Relaxed structures from a DFT study of Tl on Si's site at the perfect screw dislocation in Si (Fd-3m)

They can include metastable forms and reference structures, such as a clean host or a free molecule. Learned potentials proposed many of the starting structures, and made any amorphous part.

The defect in the dipole's cell (Si575Tl, charge -1), relaxed in r2SCAN:
576
Lattice="20.3435 -18.8596 1.9249 19.8426 18.8596 -1.9245 0 0 15.3992" pbc="T T T"
Si 28.891 9.812 -0.955
Si 13.286 8.958 -0.686
Si 26.656 9.072 -0.734
Si 13.282 6.605 -0.623
Si 15.504 9.773 -0.55
Si 24.411 13.011 -0.574
Si 17.763 5.876 -0.461
Si 24.439 5.924 -0.533
Si 19.981 6.683 -0.451
Si 19.973 9.039 -0.492
Si 22.194 9.845 -0.535
Si 15.502 12.132 -0.517
Si 22.188 12.204 -0.483
Si 17.721 12.934 -0.44
Si 17.79 3.522 -0.323
Si 17.698 15.289 -0.309
Si 19.911 16.105 -0.287
Si 13.568 -0.455 0.046
Si 15.732 0.361 -0.033
Si 39.08 0.387 0.022
Si 19.862 18.457 -0.034
Si 5.598 0.441 0.081
Si 24.647 -3.502 0.39
Si 13.502 -2.813 0.357
Si 28.78 0.538 0.394
Si 5.487 2.786 0.358
Si 34.529 3.474 0.399
Si 26.869 -2.695 0.528
Si 32.313 2.65 0.53
Si 11.318 -3.704 0.642
Si 7.718 3.508 0.607
Si 11.306 -6.023 0.718
Si 7.712 5.883 0.703
Si 29.15 -6.67 0.837
Si 30.016 6.667 0.847
Si 30.021 9.026 0.922
Si 9.054 -6.689 1.044
Si 9.927 6.65 1.05
Si 9.928 9.013 0.971
Si 31.372 -5.926 1.199
Si 27.753 3.684 1.244
Si 27.762 6.004 1.17
Si 12.166 9.748 1.199
Si 25.544 9.853 1.237
Si 31.363 -3.56 1.293
Si 12.204 2.675 1.348
Si 14.412 5.837 1.345
Si 25.543 12.216 1.3
Si 6.763 -2.665 1.379
Si 16.632 6.645 1.439
Si 23.323 6.708 1.402
Si 16.626 9.002 1.391
Si 23.317 9.065 1.372
Si 18.847 9.806 1.433
Si 14.383 12.908 1.401
Si 4.544 -3.486 1.501
Si 33.587 -2.806 1.543
Si 25.567 2.792 1.528
Si 14.426 3.481 1.49
Si 21.103 5.904 1.48
Si 18.839 12.161 1.478
Si 21.056 12.968 1.467
Si 10.285 -0.551 1.601
Si 18.913 2.736 1.635
Si 21.124 3.547 1.611
Si 21.028 15.322 1.608
Si 25.497 0.431 1.832
Si 33.511 -0.459 1.851
Si 23.331 -0.381 1.912
Si 2.205 0.418 1.912
Si 12.403 0.352 1.88
Si 18.981 0.385 1.897
Si 35.726 0.357 1.933
Si 16.776 -0.433 1.95
Si 6.678 -0.34 2.027
Si 19.162 -16.12 2.185
Si 21.372 -15.303 2.204
Si 21.278 -3.539 2.205
Si 16.83 -2.785 2.182
Si 23.489 -2.723 2.249
Si 21.352 -12.948 2.334
Si 19.09 -6.7 2.337
Si 21.308 -5.893 2.346
Si 14.618 -3.59 2.288
Si 35.661 2.703 2.273
Si 4.363 3.576 2.285
Si 16.884 -12.218 2.375
Si 23.569 -12.146 2.408
Si 16.877 -9.861 2.424
Si 23.569 -9.788 2.439
Si 19.098 -9.056 2.381
Si 14.63 -5.944 2.419
Si 14.662 -13.024 2.469
Si 25.794 -6.624 2.511
Si 10.153 -2.774 2.51
Si 12.413 -9.09 2.624
Si 25.788 -8.981 2.576
Si 12.416 -6.742 2.631
Si 28.041 -3.49 2.577
Si 31.152 3.485 2.568
Si 28.032 -5.86 2.699
Si 8.814 2.866 2.654
Si 31.15 5.849 2.701
Si 8.712 0.56 2.931
Si 28.774 0.583 2.874
Si 28.892 9.829 2.9
Si 7.934 -5.867 3.035
Si 11.061 5.845 3.042
Si 32.514 -6.764 3.119
Si 28.898 2.89 3.103
Si 26.658 9.081 3.142
Si 7.946 -3.498 3.154
Si 30.251 -2.771 3.223
Si 11.062 3.48 3.182
Si 13.289 6.622 3.23
Si 26.656 6.727 3.15
Si 13.285 8.979 3.166
Si 24.436 5.933 3.325
Si 15.506 9.778 3.302
Si 22.191 9.839 3.312
Si 15.5 12.135 3.337
Si 24.407 13.003 3.264
Si 24.45 3.578 3.448
Si 17.756 5.869 3.387
Si 19.976 6.678 3.395
Si 19.97 9.034 3.356
Si 22.186 12.196 3.365
Si 17.719 12.938 3.411
Si 34.714 -3.595 3.458
Si 3.394 -2.717 3.483
Si 15.563 2.696 3.473
Si 17.779 3.512 3.523
Si 17.695 15.294 3.548
Si 36.926 -2.787 3.561
Si 22.239 2.769 3.557
Si 19.907 16.107 3.568
Si 26.742 -0.338 3.725
Si 3.25 -0.377 3.824
Si 20.089 -0.403 3.85
Si 36.888 -0.433 3.805
Si 15.601 0.354 3.825
Si 22.274 0.417 3.819
Si 39.092 0.384 3.846
Si 19.847 18.458 3.835
Si 13.377 -0.46 3.928
Si 5.413 0.436 3.9
Si 32.501 0.355 3.878
Si 22.497 -16.092 4.103
Si 18.035 -15.344 4.144
Si 17.948 -3.571 4.122
Si 20.157 -2.755 4.098
Si 24.635 -3.486 4.238
Si 13.489 -2.804 4.207
Si 30.377 -0.548 4.152
Si 5.475 2.794 4.21
Si 18.01 -12.988 4.279
Si 24.69 -12.931 4.335
Si 20.229 -12.179 4.268
Si 20.222 -9.822 4.308
Si 22.444 -9.017 4.349
Si 15.754 -6.727 4.331
Si 22.439 -6.658 4.296
Si 17.972 -5.925 4.255
Si 34.52 3.485 4.258
Si 13.539 -12.242 4.439
Si 15.757 -9.084 4.365
Si 24.661 -5.849 4.391
Si 26.855 -2.667 4.357
Si 32.297 2.681 4.401
Si 26.912 -12.15 4.506
Si 13.538 -9.889 4.503
Si 26.913 -9.795 4.518
Si 11.257 -3.526 4.457
Si 7.66 3.684 4.494
Si 11.265 -5.901 4.555
Si 7.672 6.002 4.568
Si 29.149 -6.686 4.69
Si 30.016 6.656 4.691
Si 29.143 -9.045 4.764
Si 9.932 9.02 4.82
Si 30.018 9.018 4.766
Si 9.05 -6.668 4.902
Si 9.924 6.663 4.894
Si 31.402 -6.023 5.021
Si 27.791 5.911 5.033
Si 31.406 -3.7 5.095
Si 27.794 3.546 5.127
Si 12.166 9.759 5.062
Si 25.527 9.883 5.084
Si 6.772 -2.696 5.199
Si 12.214 2.647 5.227
Si 14.411 5.828 5.196
Si 16.627 8.999 5.241
Si 23.311 9.07 5.223
Si 25.528 12.233 5.153
Si 4.55 -3.501 5.338
Si 14.434 3.466 5.347
Si 21.095 5.909 5.329
Si 16.633 6.64 5.291
Si 23.312 6.713 5.253
Si 18.85 9.805 5.283
Si 18.843 12.162 5.326
Si 14.381 12.913 5.257
Si 21.063 12.971 5.315
Si 33.594 -2.814 5.387
Si 25.57 2.79 5.376
Si 8.693 0.531 5.452
Si 18.904 2.737 5.481
Si 21.114 3.554 5.459
Si 21.039 15.328 5.455
Si 25.645 0.44 5.649
Si 33.656 -0.455 5.715
Si 6.575 -0.372 5.734
Si 23.43 -0.373 5.75
Si 18.956 0.384 5.722
Si 16.77 -0.436 5.753
Si 2.207 0.415 5.808
Si 35.827 0.357 5.782
Si 12.301 0.323 5.876
Si 19.168 -16.125 6.03
Si 16.822 -2.786 6.023
Si 21.379 -15.314 6.05
Si 14.613 -3.595 6.133
Si 21.282 -3.532 6.057
Si 23.494 -2.716 6.106
Si 35.674 2.699 6.115
Si 4.36 3.573 6.14
Si 21.355 -12.958 6.182
Si 16.883 -12.213 6.228
Si 19.098 -9.052 6.233
Si 19.091 -6.696 6.19
Si 21.309 -5.888 6.197
Si 14.661 -13.017 6.328
Si 23.574 -12.155 6.258
Si 16.877 -9.856 6.276
Si 23.566 -9.799 6.288
Si 14.63 -5.949 6.26
Si 12.407 -9.089 6.446
Si 25.793 -9.017 6.42
Si 12.407 -6.732 6.432
Si 25.785 -6.654 6.354
Si 28.005 -3.506 6.4
Si 8.823 2.754 6.361
Si 31.118 3.48 6.442
Si 28.011 -5.873 6.543
Si 10.164 -2.882 6.504
Si 31.132 5.85 6.557
Si 30.349 -0.58 6.673
Si 28.889 9.818 6.746
Si 10.268 -0.577 6.781
Si 7.917 -5.861 6.894
Si 30.252 -2.892 6.939
Si 11.043 5.845 6.886
Si 32.511 -6.753 6.996
Si 7.916 -3.497 7.034
Si 11.031 3.477 7.005
Si 26.641 6.752 6.953
Si 13.285 8.964 7.014
Si 26.649 9.093 6.964
Si 28.892 2.785 7.058
Si 13.281 6.609 7.076
Si 24.411 13.011 7.128
Si 17.764 5.876 7.241
Si 24.434 5.933 7.166
Si 19.973 9.04 7.21
Si 15.504 9.773 7.151
Si 22.195 9.846 7.167
Si 15.501 12.132 7.186
Si 22.188 12.204 7.219
Si 34.703 -3.59 7.317
Si 3.414 -2.72 7.327
Si 15.582 2.704 7.333
Si 24.446 3.578 7.296
Si 19.982 6.684 7.251
Si 17.72 12.934 7.26
Si 36.918 -2.786 7.417
Si 22.233 2.77 7.398
Si 17.791 3.522 7.379
Si 17.697 15.289 7.394
Si 19.909 16.105 7.413
Si 32.387 0.318 7.589
Si 22.259 0.416 7.622
Si 13.57 -0.453 7.748
Si 3.375 -0.376 7.684
Si 20.061 -0.403 7.676
Si 26.62 -0.388 7.671
Si 36.892 -0.435 7.686
Si 15.734 0.362 7.67
Si 39.075 0.385 7.708
Si 19.852 18.457 7.662
Si 5.599 0.441 7.782
Si 20.15 -2.753 7.946
Si 28.721 0.559 7.918
Si 22.492 -16.092 7.963
Si 18.041 -15.342 7.988
Si 17.941 -3.566 7.97
Si 18.013 -12.987 8.126
Si 20.231 -12.182 8.113
Si 22.433 -6.667 8.145
Si 17.964 -5.922 8.105
Si 24.631 -3.509 8.085
Si 13.504 -2.811 8.058
Si 5.488 2.785 8.059
Si 34.521 3.467 8.095
Si 24.691 -12.932 8.194
Si 20.222 -9.826 8.155
Si 15.751 -9.083 8.216
Si 22.442 -9.023 8.197
Si 15.746 -6.726 8.183
Si 24.654 -5.869 8.237
Si 26.847 -2.709 8.225
Si 32.299 2.646 8.221
Si 13.523 -12.231 8.292
Si 13.523 -9.867 8.35
Si 11.319 -3.701 8.343
Si 7.719 3.509 8.307
Si 26.906 -12.132 8.403
Si 26.908 -9.783 8.395
Si 11.307 -6.02 8.418
Si 7.712 5.884 8.403
Si 29.145 -6.679 8.534
Si 30.015 6.673 8.548
Si 29.145 -9.04 8.615
Si 30.022 9.03 8.621
Si 9.055 -6.684 8.744
Si 9.927 6.653 8.75
Si 9.927 9.017 8.671
Si 31.372 -5.933 8.865
Si 27.74 3.721 8.932
Si 27.753 6.032 8.856
Si 12.162 9.763 8.895
Si 25.545 9.854 8.944
Si 31.355 -3.578 8.965
Si 12.204 2.677 9.05
Si 14.41 5.843 9.047
Si 25.544 12.217 9.004
Si 6.763 -2.665 9.079
Si 16.632 6.646 9.14
Si 23.324 6.709 9.106
Si 16.625 9.003 9.092
Si 23.317 9.066 9.075
Si 18.846 9.807 9.134
Si 14.376 12.917 9.099
Si 4.544 -3.486 9.203
Si 33.572 -2.801 9.242
Si 25.566 2.793 9.219
Si 14.426 3.485 9.192
Si 21.104 5.904 9.183
Si 18.837 12.163 9.179
Si 21.055 12.969 9.167
Si 10.285 -0.55 9.302
Si 18.916 2.736 9.337
Si 21.127 3.548 9.314
Si 21.027 15.323 9.309
Si 33.499 -0.448 9.525
Si 25.466 0.429 9.51
Si 23.307 -0.384 9.596
Si 2.198 0.416 9.61
Si 12.404 0.353 9.582
Si 18.984 0.385 9.603
Si 35.717 0.358 9.606
Si 16.779 -0.432 9.654
Si 6.678 -0.34 9.729
Si 19.161 -16.123 9.883
Si 21.37 -15.308 9.903
Si 21.278 -3.54 9.904
Si 16.831 -2.785 9.884
Si 23.486 -2.723 9.949
Si 21.347 -12.955 10.032
Si 19.088 -6.702 10.036
Si 21.306 -5.894 10.046
Si 14.619 -3.589 9.988
Si 35.657 2.706 9.971
Si 4.362 3.574 9.985
Si 16.88 -12.222 10.074
Si 23.563 -12.155 10.107
Si 16.875 -9.863 10.124
Si 23.559 -9.801 10.138
Si 19.096 -9.058 10.08
Si 14.632 -5.943 10.119
Si 14.656 -13.028 10.168
Si 25.774 -6.654 10.208
Si 10.154 -2.774 10.211
Si 12.414 -9.089 10.323
Si 25.775 -9.002 10.276
Si 12.417 -6.741 10.329
Si 28.008 -3.548 10.256
Si 31.15 3.475 10.261
Si 28.001 -5.895 10.391
Si 28.67 0.631 10.358
Si 8.814 2.867 10.354
Si 31.152 5.841 10.397
Si 8.711 0.562 10.631
Si 28.893 9.826 10.603
Si 7.934 -5.867 10.737
Si 11.06 5.849 10.743
Si 32.504 -6.746 10.815
Si 28.886 2.888 10.761
Si 26.662 9.073 10.847
Si 7.946 -3.498 10.855
Si 30.207 -2.89 10.859
Si 11.061 3.483 10.882
Si 13.285 6.633 10.931
Si 26.665 6.715 10.858
Si 13.278 8.994 10.868
Si 24.441 5.929 11.026
Si 15.504 9.783 11.001
Si 22.191 9.839 11.014
Si 15.495 12.14 11.034
Si 24.407 13.001 10.967
Si 24.46 3.574 11.148
Si 17.757 5.869 11.088
Si 19.977 6.677 11.097
Si 19.97 9.034 11.057
Si 22.186 12.196 11.065
Si 17.715 12.943 11.111
Si 34.703 -3.586 11.158
Si 3.393 -2.718 11.185
Si 15.564 2.696 11.173
Si 17.78 3.512 11.224
Si 17.69 15.3 11.246
Si 36.918 -2.783 11.259
Si 22.248 2.766 11.259
Si 19.903 16.109 11.268
Si 26.732 -0.333 11.367
Si 3.243 -0.377 11.523
Si 36.87 -0.429 11.497
Si 15.604 0.354 11.528
Si 22.292 0.415 11.524
Si 39.079 0.384 11.541
Si 19.835 18.459 11.534
Si 13.379 -0.461 11.629
Si 20.102 -0.401 11.556
Si 5.408 0.436 11.6
Si 32.658 0.447 11.569
Si 22.495 -16.094 11.802
Si 18.031 -15.345 11.84
Si 17.953 -3.57 11.823
Si 20.163 -2.754 11.8
Si 24.651 -3.48 11.932
Si 13.49 -2.805 11.907
Tl 30.325 -0.484 11.928
Si 5.474 2.795 11.91
Si 18.01 -12.986 11.977
Si 24.689 -12.932 12.035
Si 20.23 -12.179 11.967
Si 20.223 -9.821 12.007
Si 22.445 -9.016 12.048
Si 15.756 -6.726 12.031
Si 22.442 -6.655 11.996
Si 17.974 -5.924 11.955
Si 26.875 -2.656 12.041
Si 34.545 3.528 11.958
Si 13.54 -12.242 12.14
Si 15.758 -9.082 12.064
Si 24.665 -5.846 12.088
Si 32.343 2.724 12.089
Si 26.912 -12.151 12.207
Si 13.539 -9.889 12.2
Si 26.912 -9.797 12.218
Si 11.258 -3.528 12.157
Si 7.659 3.684 12.195
Si 11.266 -5.902 12.255
Si 7.671 6.003 12.269
Si 29.146 -6.684 12.387
Si 30.023 6.644 12.391
Si 29.141 -9.041 12.465
Si 9.931 9.025 12.522
Si 30.02 9.008 12.466
Si 9.051 -6.67 12.603
Si 9.924 6.667 12.595
Si 31.4 -6.017 12.733
Si 27.808 5.872 12.734
Si 31.381 -3.695 12.781
Si 27.819 3.494 12.834
Si 12.163 9.769 12.773
Si 25.53 9.874 12.788
Si 6.772 -2.697 12.9
Si 12.214 2.647 12.926
Si 14.409 5.83 12.893
Si 16.626 9 12.939
Si 23.313 9.065 12.924
Si 25.53 12.227 12.855
Si 4.55 -3.502 13.04
Si 14.433 3.468 13.044
Si 21.098 5.906 13.03
Si 16.631 6.641 12.989
Si 23.316 6.707 12.954
Si 18.848 9.806 12.981
Si 18.841 12.164 13.024
Si 14.38 12.919 12.956
Si 21.062 12.973 13.014
Si 33.572 -2.799 13.078
Si 25.584 2.784 13.076
Si 8.691 0.531 13.152
Si 18.908 2.736 13.182
Si 21.12 3.55 13.159
Si 21.038 15.33 13.153
Si 25.699 0.44 13.343
Si 6.572 -0.372 13.433
Si 33.68 -0.44 13.424
Si 18.966 0.384 13.426
Si 16.777 -0.437 13.454
Si 23.472 -0.372 13.454
Si 2.198 0.416 13.507
Si 35.844 0.357 13.5
Si 12.299 0.322 13.575
Si 19.164 -16.124 13.728
Si 21.376 -15.314 13.749
Si 16.824 -2.787 13.723
Si 14.614 -3.596 13.833
Si 21.295 -3.526 13.758
Si 23.513 -2.715 13.804
Si 35.677 2.703 13.814
Si 4.358 3.575 13.84
Si 21.355 -12.957 13.881
Si 16.899 -12.192 13.927
Si 19.107 -9.041 13.933
Si 19.098 -6.688 13.89
Si 21.317 -5.882 13.898
Si 14.684 -12.986 14.03
Si 23.574 -12.153 13.957
Si 16.888 -9.841 13.976
Si 23.569 -9.796 13.988
Si 14.631 -5.95 13.96
Si 12.407 -9.092 14.145
Si 25.795 -9.012 14.119
Si 12.408 -6.735 14.132
Si 25.793 -6.648 14.053
Si 28.022 -3.492 14.098
Si 8.822 2.753 14.061
Si 31.136 3.468 14.139
Si 28.019 -5.86 14.242
Si 10.163 -2.884 14.203
Si 31.14 5.84 14.258
Si 10.266 -0.579 14.479
Si 7.917 -5.863 14.594
Si 30.38 -0.583 14.578
Si 11.043 5.844 14.585
Si 32.507 -6.74 14.71
Si 7.916 -3.498 14.733
Si 30.266 -2.895 14.669
Si 11.03 3.476 14.704
Si 26.655 6.722 14.655
Si 28.925 2.735 14.788
Si 34.698 -3.583 15
Si 3.413 -2.718 15.026
Si 15.581 2.702 15.03
Si 24.453 3.568 14.995
Si 36.915 -2.781 15.118
Si 22.239 2.766 15.099
Si 32.427 0.32 15.329
Si 22.288 0.412 15.325
Si 3.373 -0.375 15.381
Si 20.08 -0.403 15.379
Si 26.678 -0.37 15.403
Si 36.898 -0.432 15.403
Si 20.156 -2.753 15.644
Si 22.49 -16.09 15.662
Si 18.042 -15.338 15.689
Si 17.944 -3.564 15.67
Si 18.018 -12.982 15.826
Si 20.235 -12.177 15.814
Si 22.441 -6.661 15.846
Si 17.966 -5.92 15.804
Si 24.692 -12.929 15.894
Si 20.227 -9.821 15.855
Si 15.753 -9.081 15.916
Si 22.447 -9.017 15.897
Si 15.747 -6.724 15.883
Si 24.664 -5.86 15.937
Si 13.528 -12.228 15.993
Si 26.906 -12.128 16.104
Si 13.524 -9.865 16.051
Si 26.911 -9.777 16.095
Si 29.147 -9.034 16.317
